Computed values

crystal, system, method, remark, result
baddeleyite-type HfO₂, "C_O-Hᵢ, on O bonded to 3 Hf at 2.08 Å on average, magnetization 0 μB per cell at charge +3 and 1 μB per cell at charge +2, not the lowest-energy form at charge +3", r2SCAN, it has rearranged away from the named sites; one charge is never the lowest (negative U); one vibration describes it poorly; from an extrapolated curve; such values missed their lab check, "Huang–Rhys factor in charge state +2, starting from the geometry of charge state +3 94"
a-InGaZnO₄ cooled at a rate of 270 × 10¹² K/s, "H atom (neighbours Zn at 1.64 Å (which has 3 O), Zn at 1.79 Å (4 O); nearest O at 2.58 and 2.74 Å) at interstitial H (charge -1; as H on metal; nearest metals Zn at 1.6 Å, Zn at 1.8 Å, In at 2.7 Å, Zn at 3.2 Å and Zn at 3.6 Å)", HSE06 on r²SCAN geometries, "such values missed their lab check, which had only other elements; a learned potential made the glass; the structure isn't a minimum in HSE06; usually not the lowest form at this charge", ²H quadrupole coupling C_Q (eQV_zz/h) 0.064 MHz; quadrupolar asymmetry parameter ηQ 0.43
amorphous Al2O3 with 7.2 OH per nm², "tetrakis(dimethylamido)hafnium adsorbed on a full inhibitor layer of butylphosphonic acid (bound by BuPO3H2 + OH* → PC4H10O3* + H2O; 5.4 per nm²), less one molecule per cell,, 1.11 nm² cell, gas at 10 Pa", transition-state theory on ωB97M-V//r²SCAN+rVV10, not checked against measurements; one patch of a glass that a learned potential made; the reference layer relaxed to a lower form; the slab has a lower form; with estimated vibrations, "base-10 logarithm of the equilibrium fractional coverage of the intact adsorbate at 250 °C, without reactions -5.9"
amorphous In-Ga-Zn oxide (In:Ga:Zn = 4:1:1), "Zn atom (bonded to 5 O; to 4 O without the defect; 3.07 Å from the defect) at an O vacancy holding one H (charge -1; as H on metal; the missing O was bonded to 3 In and 1 Ga; nearest metals In at 1.6 Å, In at 1.7 Å, In at 2.5 Å, In at 3.3 Å and In at 3.4 Å)", r2SCAN, "such values missed their lab check; a learned potential made the glass; it may ionize in a larger cell; metals trap two of the electrons, and in HSE06 such forms are almost never as stable as charge +1", nuclear quadrupole coupling constant C_Q of ⁶⁷Zn -26.4 MHz; quadrupolar asymmetry parameter ηQ 0.81
amorphous In-Ga oxide (In:Ga = 1:1), "Ga atom (bonded to 5 O; 3.43 Å from the defect) at interstitial H (charge -1; as H on metal; nearest metals In at 1.9 Å, In at 2.0 Å, Ga at 2.6 Å, In at 2.9 Å and Ga at 3.4 Å)", LAK on r²SCAN geometries, such values missed their lab check; a learned potential made the glass; usually not the lowest form at this charge; includes a lasting rearrangement of the glass, ⁷¹Ga NMR quadrupolar coupling parameter C_Q -18.2 MHz
N on O's site in amorphous In-Ga-Zn oxide (In:Ga:Zn = 2:1:2), "at an O site originally bonded to Zn at 1.88 Å, Ga at 2.07 Å, In at 2.16 Å, In at 2.34 Å", DD-PBE0, "a learned potential made the glass; not checked against measurements, and a related check on crystals missed; a single hole may be bound too weakly; one site in one model", effective electron correlation energy (U) -0.12 eV
the transition state of the gas-phase abstraction Ni(tmeda)Cl2 + OH → Ni(CH3N(CH3)CH2CHN(CH3)CH3)Cl2 + H2O, doublet path; tmeda: tetramethylethylenediamine, ωB97X-D3(BJ), spin-contaminated, length of the C-H bond being cleaved 1.24 Å; Mayer bond order of the breaking C–H bond 0.65; d(O–H) of the forming bond 1.41 Å; BO_Mayer(O–H) of the forming bond 0.32
gaseous Ru(OAc), name: (acetato)ruthenium, r²SCAN-D4//ωB97X-D3(BJ), not checked against measurements, vertical IP 7.71 eV; adiabatic ionization energy 7.23 eV; adiabatic electron affinity Eea 1.13 eV
elementary step CH₃CH* + * → CH₂CH* + H* on Ru(0001), -, RPBE//rev-vdW-DF2, -, Ea from the adsorbed reactant 0.48 eV
amorphous indium zinc oxide (In:Zn = 2:1) with self-trapped holes forming a peroxide defect of charge +2, "on atoms within a few Å of an O site at the top of the valence band, originally bonded to Zn at 1.91 Å, Zn at 2.13 Å, In at 2.14 Å, In at 2.18 Å", r2SCAN, "a learned potential made the glass; not checked against measurements, and a related check on crystals missed; a single hole may be bound too weakly; one site in one model; includes a lasting rearrangement of the glass; the holes would rather be in the valence band", effective electron correlation energy (U) -0.21 eV
the aqueous reaction Si(OH)2(CH3)(OSi(OH)3) + H2O → Si(OH)3(CH3) + Si(OH)4, "undissociated molecules at 1 mol/L in pure water, no explicit solvent", PBE0-D3(BJ)/SMD//B3LYP-D4, checked against only a few measurements, reaction free energy at 25 °C 4.9 kJ mol⁻¹
the reaction cyclo[CH(O)CHCHCHCH]* → CHCHCHCHCHO* on Mo(110), -, rev-vdW-DF2, -, "dTS(C–C) of the breaking bond 1.94 Å; transition-state imaginary-mode wavenumber with immobile slab atoms, sign dropped 373 cm⁻¹; transition-state net Bader charge of the adsorbate -1.81 e; ΔE_ZPE‡ for the forward reaction -0.10 eV"
hexagonal La₂O₃, "C_La, lowest formation energy configuration for each q", HSE06, not checked against measurements, "relaxation volume at charge +1, Fermi level at the top of the valence band 5.1 Å³; defect relaxation volume in charge state +1 at EF = E_CBM 5.9 Å³; rate of change of the formation energy with equibiaxial tensile strain in (001), charge +1, Fermi level at the top of the valence band 151 meV/%; dE_f/dε for uniaxial stress ∥ [100] (ε > 0 in tension, q = +1, EF = E_VBM, min. over orientations) 19 meV/%; max. dE_f/dε over orientations (uniaxial stress ∥ [100], tensile ε > 0, q = +1, EF = E_VBM) 29 meV/%"
the reaction SiCl3* → SiCl2* + Cl* on Rh(211), -, r²SCAN+rVV10//rev-vdW-DF2, the same calculation in rev-vdW-DF2 missed its lab check; no saddle was found on the path; the slab's lower magnetic state isn't used, Ea along the proposed path (from the adsorbed reactant) 0.15 eV
wet-etch step in which aqueous OH⁻ and N(CH₃)₄⁺ together break the Si-O bond of the SiO₂ model Si(OH)₂F-OSiH₃, "microsolvated by 3 additional H2O, c(preassociated etchant) = 1 mol/L, competing associative path, not the lowest path found", ωB97M-V/C-PCM//B3LYP-D4, this method missed its lab check, Gibbs free energy of activation ΔG‡ at 25 °C for the greatest climb from the reactants or any previously reached minimum 55.2 kJ mol⁻¹
a-In–Ga–Zn–O with cation ratio In:Ga:Zn = 3:1:1, "In atom (neighbours O at 2.13, 2.14, 2.18, 2.22 and 2.29 Å; H at 1.91 Å; nearest metal Zn at 3.09 Å; 1.91 Å from the defect) at an O vacancy holding one H (charge +1; as H on metal; the missing O was bonded to 3 In; nearest metals In at 2.0 Å, In at 2.1 Å, In at 2.2 Å, In at 3.2 Å and Ga at 3.6 Å)", LAK ΔSCF on r²SCAN geometries, "not checked against measurements; a learned potential made the glass; without the cell's charged background, about 0.2 eV higher per unit of positive charge", ΔBE(In 3d) relative to the In mean in the defect-free film 0.09 eV